First-principles data

r2SCAN+rVV10 run on Pr4N2Te3 (Pnma), (001) surface, ending in Te over Pr finished: surface energy per unit area = 0.75 J/m²
r2SCAN+rVV10 run on barium arsenide Ba₂As (I4/mmm, no. 139), (001)-oriented surface, top layer half a layer of Ba, then As finished: surface energy per unit area = 0.52 J/m²
r2SCAN+rVV10 run on MgTe (F-43m), (210) surface, ending in half a plane of Mg over Te finished: surface energy per unit area = 0.72 J/m²
r2SCAN+rVV10 run on lead lanthanum iodide PbLa₃I₃ (I4₁32, no. 214), (100)-oriented surface, top layer LaI, then PbLaI finished: surface energy per unit area = 0.48 J/m²
r2SCAN run on D03 Cu₃Sn, (111)-oriented surface, top layer half a layer of Cu, then Cu and Sn finished: surface energy per unit area = 0.99 J/m²
r2SCAN run on terbium bismuth oxide Tb₂BiO₂ (I4/mmm, no. 139), (101)-oriented surface, top layer half a layer of Bi, then O finished: surface energy per unit area = 0.88 J/m²
r2SCAN run on filled Re3B-type V₃PN, (130)-oriented surface, top layer P, then V finished: surface energy per unit area = 1.23 J/m²
r2SCAN run on europium gold germanide Eu₂AuGe₃ (Fmmm, no. 69), (111)-oriented surface, top layer 2 Ge, then 2 Eu finished: surface energy per unit area = 0.79 J/m²
r2SCAN run on pyroxene-type BiGaO₃, (012)-oriented surface, top layer 2 O, then BiGa finished: surface energy per unit area = 0.71 J/m²
r2SCAN run on antiperovskite Ni₃InN, (111)-oriented surface, top layer half a layer of N, then Ni₃In finished: surface energy per unit area = 1.47 J/m²
r2SCAN run on Ba2Ti3O8 (C2/m), (31-1) surface, ending in O over O and Ti finished: surface energy per unit area = 0.36 J/m²
r2SCAN run on yttrium zirconium sulfide Y₂ZrS₅ (Pnma, no. 62), (110)-oriented surface, top layer S, then 2 S finished: surface energy per unit area = 0.79 J/m²
r2SCAN run on α-Y2Si2O7 (P-1), (001) surface, ending in O over O, O and Si finished: surface energy per unit area = 1.07 J/m²
r2SCAN run on RuAsTe (P2₁/c, no. 14), (100)-oriented surface, top layer Te, then Ru finished: surface energy per unit area = 0.87 J/m²
r2SCAN run on ordered Ga₀.₇₅Al₀.₂₅P (P4̄3m, no. 215), (210)-oriented surface, top layer half a layer of GaAl, then 2 P finished: surface energy per unit area = 1.27 J/m²
r2SCAN run on La6N3SeS2 (C2/m), (100) surface, ending in La over NS finished: surface energy per unit area = 0.70 J/m²
r2SCAN+U run on calcite-type CrBO₃, (011̄8)-oriented surface, top layer O, then CrBO finished: surface energy per unit area = 1.68 J/m²
r2SCAN+U run on strontium vanadium oxide SrV₄O₉ (P4/n, no. 85), (100)-oriented surface, top layer O, then VO finished: surface energy per unit area = 0.97 J/m²
r2SCAN run on calcium tin oxide CaSn₂O₅ (P1̄, no. 2), (001)-oriented surface, top layer half a layer of Sn, then O finished: surface energy per unit area = 1.44 J/m²
r2SCAN run on L12 Ni₃Pd, (110)-oriented surface, top layer half a layer of Ni, then NiPd finished: surface energy per unit area = 2.11 J/m²
r2SCAN run on PtZn₂Ga intermetallic (P6₃/mmc, no. 194), (101̄2)-oriented surface, top layer PtZn, then Zn₂Ga₂ finished: surface energy per unit area = 1.05 J/m²
r2SCAN+U run on cubic perovskite KMnF3 (Pm-3m), (110) surface, ending in half a plane of F over KMnF finished: surface energy per unit area = 0.58 J/m²
r2SCAN+rVV10 run on C₆H₇BrN₂O₃Pb (P2₁/c, no. 14), (001)-oriented surface, top layer H, then 2 H (out of H₂N), N (out of H₂N), C and C finished: surface energy per unit area = 0.23 J/m²
r2SCAN run on CaAu₃Ga intermetallic (Pa3̄, no. 205), (111)-oriented surface, top layer 3 Au, then 3 Ca finished: surface energy per unit area = 0.94 J/m²
r2SCAN run on 211 MAX phase V₂AlC, (101̄0)-oriented surface, top layer Al (out of V₂Al), then 2 V (out of V₂Al) and 2 C finished: surface energy per unit area = 2.31 J/m²
r2SCAN run on Cu₂GeSeS₂ (Imm2, no. 44), (010)-oriented surface, top layer Cu, then S finished: surface energy per unit area = 0.41 J/m²
r2SCAN run on gadolinium scandium sulfide GdScS₃ (Pnma, no. 62), (121)-oriented surface, top layer S, then 2 S finished: surface energy per unit area = 0.81 J/m²
r2SCAN run on La₂NiAgZn intermetallic (P2₁/m, no. 11), (100)-oriented surface, top layer Zn, then Ag finished: surface energy per unit area = 0.83 J/m²
r2SCAN+rVV10 run on Ba2Sb3 (P21/c), (001) surface, ending in half a plane of Ba over half a plane of Ba and Sb finished: surface energy per unit area = 0.67 J/m²
r2SCAN+U run on BaFe2(P2O7)2 (P-1), (100) surface, ending in O over half a plane of Ba and P finished: surface energy per unit area = 0.56 J/m²
r2SCAN run on dysprosium copper antimonide DyCuSb₂ (P4/nmm, no. 129), (001)-oriented surface, top layer half a layer of Sb, then Dy finished: surface energy per unit area = 0.70 J/m²
r2SCAN run on CeNiGe2 (Cmcm), (010) surface, ending in Ge over Ce finished: surface energy per unit area = 1.42 J/m²